{"compound": "tetragonal Sr2GeVO6", "space_group": "#139", "method": "r2SCAN+U", "bulk modulus B [GPa]": 185}
{"compound": "half-Heusler NiZnSb", "method": "r2SCAN meta-GGA", "bulk modulus B [GPa]": 112}
{"compound": "orthorhombic Zr4Ge4Si", "space_group": "#59", "method": "r2SCAN meta-GGA", "bulk modulus B [GPa]": 128}
{"compound": "tetragonal K2BeSnSe4", "space_group": "#121", "method": "r2SCAN+rVV10", "bulk modulus B [GPa]": 30}
{"compound": "orthorhombic MgScZr3CN4", "space_group": "#44", "method": "r2SCAN meta-GGA", "bulk modulus B [GPa]": 219}
{"compound": "orthorhombic La4N2S3", "space_group": "#58", "method": "r2SCAN meta-GGA", "bulk modulus B [GPa]": 58}
{"compound": "monoclinic NiCo4Te10", "space_group": "#12", "method": "DFT (PBEsol)", "bulk modulus B [GPa]": 73}
{"compound": "orthorhombic Pd3Ge2", "space_group": "#62", "method": "r2SCAN meta-GGA", "bulk modulus B [GPa]": 152}
{"compound": "cubic HfW4Te8", "space_group": "#216", "method": "r2SCAN+rVV10", "bulk modulus B [GPa]": 64}
{"compound": "NbIrSn", "space_group": "F-43m", "method": "r2SCAN meta-GGA", "bulk modulus B [GPa]": 187}
{"compound": "tetragonal MoGeSi", "space_group": "#129", "method": "r2SCAN meta-GGA", "bulk modulus B [GPa]": 194}
{"compound": "triclinic In14NbTe14", "space_group": "#2", "method": "r2SCAN+rVV10", "bulk modulus B [GPa]": 28}
{"compound": "rhombohedral Zr2W3Re", "space_group": "#166", "method": "DFT-LDA", "bulk modulus B [GPa]": 249}
{"compound": "cubic Co7NiSi16", "space_group": "#225", "method": "r2SCAN meta-GGA", "bulk modulus B [GPa]": 196}
{"compound": "triclinic MoO3·H2O", "space_group": "#2", "method": "r2SCAN meta-GGA", "bulk modulus B [GPa]": 30}
{"compound": "SrNd2O4", "space_group": "Cmcm", "method": "DFT (PBEsol)", "bulk modulus B [GPa]": 111}